Computed values

Formula; Symmetry; System; Method; Remark; Valence band maximum below the vacuum level [eV]
wurtzite AlP(11-20) surface; P63mc, No. 186; 3.9-Å-thick slab; PBE0@PBE; -; 6.86
Ga3SbTe6; -; nanosheet; PW91; doubtful; 4.92
GaAl2NP2(100) surface; I-4m2, No. 119; 3.7-Å-thick slab; HSE06@PBE; -; 5.63
CaAl2Si2(11-20) surface; P-3m1, No. 164; 4.2-Å-thick slab; DFT (LDA); -; 4.53